DFT results

amorphous In-Ga-Zn-O (In:Ga:Zn = 5:1:3), O atom (bonded to 1 In and 3 Zn at 1.94 to 2.23 Å), undefected host, quenched structure no. 2 by HSE06 on r²SCAN geometries (remark: such values missed their lab check; a learned potential made the glass) => NQCC C_Q for ¹⁷O 3.60 MHz
H-transfer step from adsorbed CH2CNHCH2 to the Ru(0001) surface, CH2CNHCH2* → CH2CNHCH* + H* by r²SCAN+rVV10//rev-vdW-DF2 (remark: not checked against measurements) => reaction energy relative to isolated adsorbed species, without coadsorbate interactions -0.20 eV
gaseous Ta(NtBu)H3⁻, doublet, anion of: (tert-butylimido)trihydridotantalum by ωB97X-D3(BJ) => Ta–N distance 1.795 Å, shortest centre–ligand Ta–H bond distance 1.839 Å, maximum Ta–H distance (central atom to ligand) 1.891 Å, smallest ∠(H–Ta–H) 90 deg, widest H–Ta–H angle 118 deg, smallest angle subtended at tantalum by its hydrogen and nitrogen neighbours 107 deg
SiH on the (110) surface of molybdenum precovered with 10.7 fluorine atoms per nm², A = 1.12 nm² by optB88-vdW//rev-vdW-DF2 (remark: the same calculation in rev-vdW-DF2 missed its lab check on clean surfaces; the layer rearranges into a higher form than its reference, and a lower one may exist; the layer has a lower arrangement that the search missed) => formation energy (reference species: SiH4(g), H2(g)) -0.99 eV, ΔE_ads relative to the clean surface (positive = weaker adsorption) 0.40 eV